Calculated properties

Crystal; Symmetry; Case; Theory; Remark; Energy of formation [eV]
ordered Cd₀.₆₂₅Zn₀.₃₇₅S₀.₈₇₅Se₀.₁₂₅; P3m1; neutral V_Cd (site 3 of 5), supercell size: 48 atoms, reference: pure elements; DFT (PBEsol); -; 3.70
Ca5Ag3; Fmmm; neutral Ag vacancy (10-fold site), 32-atom cell, Ag-rich; r²SCAN-L; doubtful: it includes the strain energy of another functional's geometry; 1.09
Sn₃ZrS₇Se; Pm; neutral V_S (site 6 of 7), supercell size: 36 atoms, reference: pure elements; rVV10; -; 1.39
ordered CsSrP₀.₅As₀.₅; P4mm; neutral V_Sr, supercell size: 24 atoms, reference: pure elements; HSE06 hybrid DFT; doubtful: it includes the strain energy of another functional's geometry; 4.21